Simulation summary

| Crystal | Symmetry | Method | Remark | Result |
|---|---|---|---|---|
| CaAuAs | P-62m | PBEsol | doubtful | electronic density of states near the Fermi level (within about 0.2 eV) 0.093 states/eV per atom |
| triuranium silicide (U3Si) | Pm-3m | MS-PBEl | - | electronic density of states near the Fermi level (within about 0.2 eV) 1.865 states/eV per atom; average electron speed at the Fermi level 1.880 10⁵ m/s; total energy with respect to the Fmmm structure 32.60 meV atom⁻¹ |